Calculated properties

AgNaO in I4/mmm, No. 139 was studied in PBE+D4, where its hole effective mass m_h* harmonically averaged over directions equals 2.865 m_0.

Within DFT (PBE), PbGeTi2O6 in P4/mmm, No. 123 (on the lattice of PbGeHf2O6) is found to have a hole effective mass m_h* harmonically averaged over directions of 1.004 m_0.

Zn2Mg6Te7Se in Imm2, No. 44 (-1.5% biaxial strain in the (001) plane) was studied in DFT (PBEsol), where its hole effective mass m_h* harmonically averaged over directions equals 0.277 m_0, its strain energy per atom equals 3.430 meV/atom and its mean in-plane normal stress in the tension-positive convention equals -1.401 GPa.

ZnK6S4 in P63mc, No. 186 (-1.5% uniaxial strain along [11-20]) was studied in DFT (r2SCAN) (remark: doubtful), where its hole effective mass m_h* harmonically averaged over directions equals 1.689 m_0.

Within rev-vdW-DF2, MoWTe4 in P-6m2 (remark: doubtful) is found to have a hole effective mass m_h* harmonically averaged over directions of 1.445 m_0.

Si5GeN8 in Cc, No. 9 (+4.5% shear strain between [001] and [010]) was studied in AM05 (remark: doubtful), where its hole effective mass m_h* harmonically averaged over directions equals 1.384 m_0.

Within DFT (PBE), Pb5S3Te2 in R-3m, No. 166 (remark: doubtful) is found to have a hole effective mass m_h* harmonically averaged over directions of 0.134 m_0.

Al8Se5S3 in Pm, No. 6 was studied in PBE+D3, where its hole effective mass m_h* harmonically averaged over directions equals 0.478 m_0.

Within LAK, Sc2YLaO6 in R32, No. 155 is found to have a hole effective mass m_h* harmonically averaged over directions of 0.874 m_0.

Ga4TeSe2S in P3m1 was studied in vdW-DF-cx, where its hole effective mass m_h* harmonically averaged over directions equals 0.260 m_0.

Ta2O5 in Pmmn, No. 59 (+1% biaxial strain in the (100) plane) was studied in DFT (PBEsol) (remark: doubtful), where its hole effective mass m_h* harmonically averaged over directions equals 2.291 m_0.

Within DFT (r2SCAN), InScY2N4 in R-3m, No. 166 is found to have a hole effective mass m_h* harmonically averaged over directions of 0.443 m_0, an isotropic shear modulus μ (Hill approximation) of 111.0 GPa, a modulus of elasticity (Hill average) of 276.6 GPa, a single-crystal elastic constant C11 of 351.7 GPa and a single-crystal elastic constant C12 of 106.7 GPa.